{"formula": "Ag5F4Br", "sg": "I4/m", "xc": "PBEsol", "electronic density of states near the Fermi level (within about 0.2 eV) [states/eV per atom]": 0.201, "stiffness matrix element C11 [GPa]": 91.50, "stiffness matrix element C12 [GPa]": 82.76, "stiffness matrix element C13 [GPa]": 38.23, "stiffness matrix element C33 [GPa]": 83.79, "stiffness matrix element C44 [GPa]": -12.61}
{"formula": "Sc4CNO2", "sg": "I4/mmm", "xc": "PBEsol", "electronic density of states near the Fermi level (within about 0.2 eV) [states/eV per atom]": 0.185, "modulus of rigidity (Hill average) [GPa]": 150.8, "Hill-averaged Young's modulus [GPa]": 360.0, "stiffness matrix element C11 [GPa]": 401.4, "stiffness matrix element C12 [GPa]": 91.02, "stiffness matrix element C13 [GPa]": 85.28}
{"formula": "Mo2NbS5Se", "sg": "Cm", "case": "sheet, layer count 2", "xc": "LDA", "electronic density of states near the Fermi level (within about 0.2 eV) [states/eV per atom]": 0.345}
{"formula": "ScPtGaAl", "sg": "Cmc21", "case": "(110) surface, 11.5 Å film", "xc": "HISS", "electronic density of states near the Fermi level (within about 0.2 eV) [states/eV per atom]": 0.376}
{"formula": "L12 In3Yb(111)", "case": "film thickness 10.5 Å", "xc": "r2SCAN+SOC", "remark": "doubtful", "electronic density of states near the Fermi level (within about 0.2 eV) [states/eV per atom]": 2.323}
{"formula": "TiMnSe4", "sg": "C2/m", "xc": "vdW-DF", "electronic density of states near the Fermi level (within about 0.2 eV) [states/eV per atom]": 0.343, "spin polarization near the Fermi level [%]": 30.95, "highest spin magnetic moment among all atomic sites [μ_B]": 2.985}
{"formula": "RuNi8", "sg": "I4/mmm", "xc": "HSE06", "electronic density of states near the Fermi level (within about 0.2 eV) [states/eV per atom]": 0.324, "spin polarization near the Fermi level [%]": -31.17, "highest spin magnetic moment among all atomic sites [μ_B]": 1.939}
{"formula": "Cu2PtMn", "sg": "I4/mmm", "xc": "r2SCAN", "electronic density of states near the Fermi level (within about 0.2 eV) [states/eV per atom]": 0.340, "average Fermi velocity [10⁵ m/s]": 7.043, "spin polarization near the Fermi level [%]": -21.09, "highest spin magnetic moment among all atomic sites [μ_B]": 4.071}
{"formula": "NiCo4(010)", "sg": "Immm", "case": "film thickness 7.0 Å", "xc": "TM", "electronic density of states near the Fermi level (within about 0.2 eV) [states/eV per atom]": 1.009, "spin polarization near the Fermi level [%]": -69.51, "highest spin magnetic moment among all atomic sites [μ_B]": 1.875}
{"formula": "Al5Ni(110)", "sg": "P4/mmm", "case": "film thickness 5.9 Å", "xc": "LDA", "remark": "doubtful", "electronic density of states near the Fermi level (within about 0.2 eV) [states/eV per atom]": 0.480}
{"formula": "YTe2", "case": "(100) film, ~11 Å thick, outermost Te replaced by S", "xc": "LDA", "remark": "doubtful", "electronic density of states near the Fermi level (within about 0.2 eV) [states/eV per atom]": 0.340}
{"formula": "ordered Ba0.5Sr0.5PtGa(11-20)", "sg": "P-3m1", "case": "film thickness 6.5 Å", "xc": "r2SCAN", "electronic density of states near the Fermi level (within about 0.2 eV) [states/eV per atom]": 0.499}
{"formula": "Co3Ti2Ge(10-10)", "sg": "P6_3/mmc", "case": "film thickness 12.5 Å", "xc": "LDA", "electronic density of states near the Fermi level (within about 0.2 eV) [states/eV per atom]": 1.157}
{"formula": "CaPdGa2Ge", "sg": "I4mm", "case": "(100) surface, 4.1 Å film", "xc": "LDA", "remark": "doubtful", "electronic density of states near the Fermi level (within about 0.2 eV) [states/eV per atom]": 0.451}
{"formula": "PtY2Te(11-20)", "sg": "R-3m", "case": "film thickness 8.2 Å", "xc": "r2SCAN", "electronic density of states near the Fermi level (within about 0.2 eV) [states/eV per atom]": 0.488}
{"formula": "ZnRhIrSi(110)", "sg": "F-43m", "case": "film thickness 6.3 Å", "xc": "r2SCAN", "remark": "doubtful", "electronic density of states near the Fermi level (within about 0.2 eV) [states/eV per atom]": 0.453}
{"formula": "PtNiAgAl3", "sg": "P3m1", "case": "(11-20) surface, 4.3 Å film", "xc": "r2SCAN", "remark": "doubtful", "electronic density of states near the Fermi level (within about 0.2 eV) [states/eV per atom]": 0.663}
{"formula": "Mn2ZrP2(100)", "sg": "I4/mmm", "case": "film thickness 7.6 Å", "xc": "r2SCAN-L", "remark": "doubtful", "electronic density of states near the Fermi level (within about 0.2 eV) [states/eV per atom]": 1.041}
{"formula": "Ni2Co5Rh(100)", "sg": "Pmmn", "case": "film thickness 8.1 Å", "xc": "HSE06", "remark": "doubtful: the cells may be in different spin or electronic states, so their differences needn't come from the stated change", "electronic density of states near the Fermi level (within about 0.2 eV) [states/eV per atom]": 0.260, "spin polarization near the Fermi level [%]": -1.75, "highest spin magnetic moment among all atomic sites [μ_B]": 2.209}
{"formula": "Cr8W(110)", "sg": "I4/mmm", "case": "film thickness 18.2 Å", "xc": "TASK", "electronic density of states near the Fermi level (within about 0.2 eV) [states/eV per atom]": 0.704}
{"formula": "CuZn3Ga", "sg": "Cmcm", "case": "(100) surface, 4.3 Å film", "xc": "MS1", "electronic density of states near the Fermi level (within about 0.2 eV) [states/eV per atom]": 0.387}
{"formula": "Au2Y(001)", "sg": "I4/mmm", "case": "film thickness 17.9 Å", "xc": "HSEsol", "electronic density of states near the Fermi level (within about 0.2 eV) [states/eV per atom]": 0.439}
{"formula": "NiPt3Co4(010)", "sg": "Immm", "case": "film thickness 9.3 Å", "xc": "HISS", "remark": "doubtful: the cells may be in different spin or electronic states, so their differences needn't come from the stated change", "electronic density of states near the Fermi level (within about 0.2 eV) [states/eV per atom]": 0.234, "spin polarization near the Fermi level [%]": -3.69, "highest spin magnetic moment among all atomic sites [μ_B]": 2.525}
{"formula": "Mg4PdAu2", "case": "(0001) film, about 15 Å thick (on the ordered crystal's own axes), with Cd for the outermost Mg", "xc": "LDA", "electronic density of states near the Fermi level (within about 0.2 eV) [states/eV per atom]": 0.325}